We ran DFT-HSE06 on a Rh dopant on an Al site (RhAl) in ordered Ga0.5Al0.5Sb (P-4m2, tetragonal) (an ordered alloy, with the pure elements as reservoirs) (remark: a lower state may be missing; a hybrid suits this metal reservoir poorly; not checked against measurements) and found that its midgap formation energy is 1.43 eV, its stable charge state q at midgap EF is 0.00 e, its formation energy in the +1 charge state with the Fermi level at the valence band maximum is 1.18 eV and its formation energy in the 0 charge state with the Fermi level at the valence band maximum is 1.43 eV.
When an I dopant on a Se site (ISe) in ordered Mg0.125Zn0.875Se (F-43m, cubic) (an ordered alloy, on the 16e site with 4 Zn neighbours at a mean 2.47 Å, with the pure elements as reservoirs) is calculated with DFT-HSE06 (remark: not checked against measurements), the midgap formation energy is 0.75 eV, the stable charge state q at midgap EF is 1 e and the formation energy in the +1 charge state with the Fermi level at the valence band maximum is -0.50 eV.
When a Rh dopant on a Zn site (RhZn) in cubic zinc monoselenide (with the pure elements as reservoirs) is calculated with r2SCAN with HSE06 band edges (remark: not checked against measurements), the midgap formation energy is 2.43 eV and the stable charge state q at midgap EF is 0.00 e.
When Sc on Sb's site in rhombohedral Sb2Te3 (R-3m) (with the pure elements as reservoirs) is calculated with r2SCAN+rVV10 with HSE06 band edges (remark: an unsure finite-size correction; not checked against measurements), the midgap formation energy is -3.16 eV and the stable charge state q at midgap EF is 0.00 e.